{"formula": "MnN₂F₂", "sg": "C2/m, No. 12", "xc": "r2SCAN+rVV10", "volume [Å³/atom]": 14.5}
{"formula": "AgPtZrMg", "sg": "F4̄3m, No. 216", "xc": "r2SCAN", "interband ε2 at 3 eV": 11, "interband ε2 at 5 eV": 9.5}
{"formula": "CrTi", "sg": "P2₁/m, No. 11", "xc": "r2SCAN", "E_form [eV per atom]": 0.08}
{"formula": "AgAu2Zn6", "sg": "C2/m", "xc": "r2SCAN", "Ag 4d electron count per atom (filled states)": 9.9, "occupied Ag 4d band center relative to the Fermi level [eV]": -5.32, "Au 5d electron count per atom (filled states)": 9.8, "occupied Au 5d band center relative to the Fermi level [eV]": -5.01, "Zn 3d electron count per atom (filled states)": 10, "occupied Zn 3d band center relative to the Fermi level [eV]": -7.55}
{"formula": "GaAl(BO3)2", "sg": "R-3", "xc": "r2SCAN", "electron eff. mass (ab plane) [mₑ]": 0.59, "electron m* (∥ c) [mₑ]": 6.4}
{"formula": "Pt₂Ru₃V₄", "sg": "C2/m, No. 12", "case": "99Ru nuclear gamma resonance (NGR) spectrum", "xc": "r2SCAN", "average isomer shift relative to Ru metal [mm/s]": 0.00}
{"formula": "AlInAu₂Sr", "sg": "I4̄m2, No. 119", "xc": "r2SCAN", "E_form [eV per atom]": -0.62}
{"formula": "double perovskite UCaSr₂O₆", "xc": "r2SCAN", "bulk modulus [GPa]": 109}
{"formula": "ScY", "sg": "Pnma, No. 62", "xc": "r2SCAN", "Y 4d electron count per atom (filled states)": 2.2, "occupied Y 4d band center relative to the Fermi level [eV]": -1.06, "Sc 3d electron count per atom (filled states)": 1.7, "occupied Sc 3d band center relative to the Fermi level [eV]": -0.87}
{"formula": "Zn₂Cu₃Nb", "sg": "P4/mmm, No. 123", "xc": "r2SCAN", "average volume of niobium atoms by Bader partitioning [Å^3]": 15.0, "average volume of copper atoms by Bader partitioning [Å^3]": 13.3, "average volume of zinc atoms by Bader partitioning [Å^3]": 12.3}
{"formula": "Cu₂NbZrGe₄", "sg": "P4mm, No. 99", "xc": "r2SCAN", "Zr 4d contribution to N(EF) in states per eV per Zr atom": 0.36, "Nb 4d contribution to N(EF) in states per eV per Nb atom": 0.41, "Cu 3d contribution to N(EF) in states per eV per Cu atom": 0.052, "Ge 4s contribution to N(EF) in states per eV per Ge atom": 0.008, "Ge 4p contribution to N(EF) in states per eV per Ge atom": 0.12}
{"formula": "La2MnPt7P3", "sg": "I-4m2", "xc": "r2SCAN", "Pt 5d electron count per atom (filled states)": 8.9, "occupied Pt 5d band center relative to the Fermi level [eV]": -3.79, "P 3p electron count per atom (filled states)": 3.6, "occupied P 3p band center relative to the Fermi level [eV]": -4.99}
{"formula": "La4ZnIn3", "sg": "P4/mmm", "xc": "r2SCAN", "modulus of rigidity [GPa]": 24.2, "Young modulus [GPa]": 62.5, "Poisson ratio": 0.29, "crystallographic density Dx [g/cc]": 6.72, "bulk modulus [GPa]": 49.9, "A^U": 1.7}
{"formula": "ScZr2Ru4Al", "sg": "R-3m", "xc": "r2SCAN", "interband ε2 at 0.5 eV": 78, "interband ε2 at 0.75 eV": 51, "interband ε2 at 1 eV": 31, "interband ε2 at 1.25 eV": 21, "interband ε2 at 1.5 eV": 14, "interband ε2 at 2 eV": 15}
{"formula": "GdNa₃I₃Br₃", "sg": "R3, No. 146", "xc": "r2SCAN+rVV10 shifted to the HSE06 gap", "no(589 nm)": 1.81, "nc(589 nm)": 1.82}
{"formula": "Y2ScAlO", "sg": "P4/mmm", "xc": "r2SCAN", "CIELAB lightness L*": 81, "a* value": -2, "CIELAB yellow-blue coordinate b*": 7, "metric chroma C*ab": 8}
{"formula": "FePbAgF₆", "sg": "P4₂nm, No. 102", "xc": "r2SCAN+U", "E_form [eV per atom]": -2.27}
{"formula": "ZnNiLa", "sg": "C2/m, No. 12", "xc": "r2SCAN", "ħω_p (intraband, unscreened) [eV]": 3.30, "minimum unscreened plasma energy over polarizations [eV]": 2.88, "energy of the lowest plasmon mode [eV]": 12.25, "quasi-static Q_LSPR (−ε1/ε2) at 633 nm": 0.24, "αs (opaque sample) [%]": 40, "luminous transmittance of a 10 nm thick film [%]": 28}
{"formula": "Cr₅LiSe₈", "sg": "Cm, No. 8", "xc": "r2SCAN shifted to the HSE06 gap", "calculated absorption onset energy minus bandgap [eV]": 0.19, "absorption threshold for vertical transitions at α = 10 μm⁻¹ [eV]": 1.55, "α_dir(589 nm) [per μm]": 29, "η_max of an ideal 0.5 μm thick solar cell (direct transitions only) [%]": 26.5}
{"formula": "Pt₂FeSc", "sg": "P4/mmm, No. 123", "xc": "r2SCAN", "ħω_p (intraband, unscreened) [eV]": 4.32, "minimum unscreened plasma energy over polarizations [eV]": 3.10, "energy of the lowest plasmon mode [eV]": 12.33, "αs (opaque sample) [%]": 43, "luminous transmittance of a 10 nm thick film [%]": 19, "hyperbolic bandwidth [eV]": 0.00}
{"formula": "Ga₄CuNiSc₂", "sg": "Amm2, No. 38", "xc": "r2SCAN", "elastic constant C44 [GPa]": 57.8, "elastic constant C55 [GPa]": 81.3, "elastic constant C66 [GPa]": 108}
{"formula": "Pt₃NiLa₂Sb₄", "sg": "P4̄m2, No. 115", "xc": "r2SCAN", "ρλ product along the least favorable axis [×10⁻¹⁶ Ω m²]": 47.5}
{"formula": "TiRh4Zn2In", "sg": "P4/mmm", "xc": "r2SCAN", "E_form [eV per atom]": -0.69}
{"formula": "PdLi₂TeO₆", "sg": "Pnn2, No. 34", "xc": "r2SCAN", "Pd 4d electron count per atom (filled states)": 7.8, "band center ε_4d − E_VBM of occupied Pd states [eV]": -3.71, "Te 5s electron count per atom (filled states)": 0.7, "band center ε_5s − E_VBM of occupied Te states [eV]": -9.85, "Te 5p electron count per atom (filled states)": 1.3, "band center ε_5p − E_VBM of occupied Te states [eV]": -5.71}